First-principles data

Task: estimate the transition-state theory on r2SCAN+rVV10 result for the reaction [C6H5N]H* + AlEt3 → [C6H5N]AlEt2* + C2H6 (AlEt3 = triethylaluminium) at a full inhibitor layer of aniline (bound by aniline → C6H6N* + ½ H2; 2.7 per nm²) on clean (110) facet of W (10 Pa gas pressure, 1.48 nm² cell) (remark: not checked against measurements; with estimated vibrations).
Answer: Arrhenius activation energy for reaction from the adsorbed state (250 °C) 1.11 eV, log10 of the prefactor of the reaction from the adsorbed state in s⁻¹ at 250 °C 13.0, log10 of the forward rate constant from the adsorbed state (s⁻¹) at 250 °C 2.4, lg(k_rev/s⁻¹), T = 250 °C -0.6, Arrhenius activation energy for desorption of the gaseous product at 250 °C 0.42 eV and log10 of the attempt frequency for desorption of the volatile product in s⁻¹ at 250 °C 15.8

Q: What does transition-state theory on optB88-vdW//r2SCAN+rVV10 give for tris(tert-butoxy)(hydroxy)silane adsorbed on a full inhibitor layer of (dimethylamino)trimethylsilane (bound by SiMe3(NMe2) → SiC5H14N* + ½ H2; 1.9 per nm²), less one molecule per cell, on clean (0001) facet of Ru (surface cell area 1.57 nm²) (remark: not checked against measurements; with estimated vibrations)?
A: The Arrhenius activation energy Ea,des for desorption of the intact molecule, T = 250 °C is 1.32 eV, the log10 of the molecular desorption rate constant in s⁻¹ at 150 °C is 4.0, the log10 of the molecular desorption rate constant in s⁻¹ at 250 °C is 7.0 and the log10 of the molecular desorption rate constant in s⁻¹ at 350 °C is 9.0.

Task: estimate the HSE06-D3(BJ)//r2SCAN+rVV10 result for the reaction O-H* + ZnEt2 → O-ZnEt* + C2H6 (ZnEt2 = diethylzinc) at a full inhibitor layer of (dimethylamino)trimethylsilane (bound by SiMe3(NMe2) + H* → SiC3H9* + C2H7N; 2.5 per nm²) on amorphous HfO2 with 6.7 OH per nm² (1.19 nm² cell) (remark: not checked against measurements; one patch of a glass that a learned potential made).
Answer: transition-state energy referenced to the reactants at infinite separation -0.09 eV, surface reaction barrier starting from the adsorbed state 0.57 eV, change in transition-state energy due to the inhibitor (inhibited − uninhibited, most favorable site on each) 0.36 eV, reaction energy from the separated reactants to the adsorbed products -1.91 eV and reaction energy from the separated reactants to the separated products -1.67 eV

Task: estimate the transition-state theory on rev-vdW-DF2//r2SCAN+rVV10 result for the reaction Co(CO)2* + H2 → CoH(CO)2* + H* (with that H on an atom that held the fragment) on CpCo(CO)2-exposed amorphous Al2O3 (7.2 OH·nm⁻²) carrying O-Co(CO)2* from reaction with O-H*, with CpH released (10 Pa gas pressure, 1.11 nm² cell) (remark: not checked against measurements; one patch of a glass that a learned potential made; the slab has a lower form; with estimated vibrations).
Answer: log10 of the forward rate constant from the adsorbed state (s⁻¹) at 250 °C 2.7